[DFT-PBEsol] rocksalt SrO, (110)-oriented surface, 5.4 Å thick layer: VBM depth below vacuum = 2.88 eV